Calculated properties

We ran DFT-r2SCAN on Ba₅AuIn₄ [#123] and found that its interband ε2 (3 eV) is 4.3 and its interband ε2 (5 eV) is 3.7. When ordered Ba₀.₅Ca₀.₅Au₅ [#47] is calculated with DFT-r2SCAN, the interband ε2 (3 eV) is 7.3 and the interband ε2 (5 eV) is 5.1. We ran DFT-r2SCAN on Ca₂ZnIn₂ [#12] and found that its interband ε2 (0.5 eV) is 42, its interband ε2 (0.75 eV) is 28, its interband ε2 (1 eV) is 26, its interband ε2 (1.25 eV) is 25, its interband ε2 (1.5 eV) is 28 and its interband ε2 (2 eV) is 17. We ran DFT-r2SCAN on Pd₆CuAg [#123] and found that its interband ε2 (3 eV) is 9.9 and its interband ε2 (5 eV) is 5.1. When YScCu₄ [#71] is calculated with DFT-r2SCAN, the interband ε2 (0.5 eV) is 91, the interband ε2 (0.75 eV) is 64, the interband ε2 (1 eV) is 39, the interband ε2 (1.25 eV) is 28, the interband ε2 (1.5 eV) is 18 and the interband ε2 (2 eV) is 7.1. When Zr₂Rh₄Zn₃ [#12] is calculated with DFT-r2SCAN, the interband ε2 (0.5 eV) is 46, the interband ε2 (0.75 eV) is 39, the interband ε2 (1 eV) is 36, the interband ε2 (1.25 eV) is 34, the interband ε2 (1.5 eV) is 25 and the interband ε2 (2 eV) is 21. We ran DFT-r2SCAN on Li₃Au₅ [#65] and found that its interband ε2 (0.5 eV) is 106, its interband ε2 (0.75 eV) is 71, its interband ε2 (1 eV) is 45, its interband ε2 (1.25 eV) is 28, its interband ε2 (1.5 eV) is 15 and its interband ε2 (2 eV) is 8.2. We ran DFT-r2SCAN on Ba₂Ta₅O₉ [#123] and found that its interband ε2 (0.5 eV) is 0.73, its interband ε2 (0.75 eV) is 4.9, its interband ε2 (1 eV) is 11, its interband ε2 (1.25 eV) is 9.8, its interband ε2 (1.5 eV) is 8.1 and its interband ε2 (2 eV) is 5.9. We ran DFT-r2SCAN on NdCrGe₃ [#194] and found that its interband ε2 (0.5 eV) is 37, its interband ε2 (0.75 eV) is 26, its interband ε2 (1 eV) is 25, its interband ε2 (1.25 eV) is 23, its interband ε2 (1.5 eV) is 26 and its interband ε2 (2 eV) is 27. We ran DFT-r2SCAN on La₂Ni₂Zn [#65] and found that its interband ε2 (0.5 eV) is 81, its interband ε2 (0.75 eV) is 49, its interband ε2 (1 eV) is 38, its interband ε2 (1.25 eV) is 32, its interband ε2 (1.5 eV) is 26 and its interband ε2 (2 eV) is 21. We ran DFT-r2SCAN on Ta₃VMn₂ [#123] and found that its interband ε2 (0.5 eV) is 42, its interband ε2 (0.75 eV) is 33, its interband ε2 (1 eV) is 35, its interband ε2 (1.25 eV) is 35, its interband ε2 (1.5 eV) is 28 and its interband ε2 (2 eV) is 26. When La2PdAl10 [I4/mmm] is calculated with DFT-r2SCAN, the interband ε2 (0.5 eV) is 61, the interband ε2 (0.75 eV) is 49, the interband ε2 (1 eV) is 39, the interband ε2 (1.25 eV) is 33, the interband ε2 (1.5 eV) is 35 and the interband ε2 (2 eV) is 28. When VRhGa [#194] is calculated with DFT-r2SCAN, the interband ε2 (0.5 eV) is 43, the interband ε2 (0.75 eV) is 57, the interband ε2 (1 eV) is 43, the interband ε2 (1.25 eV) is 44, the interband ε2 (1.5 eV) is 35 and the interband ε2 (2 eV) is 32. When MgIn₅Sn [#123] is calculated with DFT-r2SCAN, the interband ε2 (0.5 eV) is 110, the interband ε2 (0.75 eV) is 77, the interband ε2 (1 eV) is 74, the interband ε2 (1.25 eV) is 60, the interband ε2 (1.5 eV) is 49 and the interband ε2 (2 eV) is 20. When La₃MgCo [#221] is calculated with DFT-r2SCAN, the interband ε2 (3 eV) is 12 and the interband ε2 (5 eV) is 4.2. When ThCo2Si2 [I4/mmm] is calculated with DFT-r2SCAN, the interband ε2 (0.5 eV) is 36, the interband ε2 (0.75 eV) is 22, the interband ε2 (1 eV) is 16, the interband ε2 (1.25 eV) is 13, the interband ε2 (1.5 eV) is 12 and the interband ε2 (2 eV) is 13.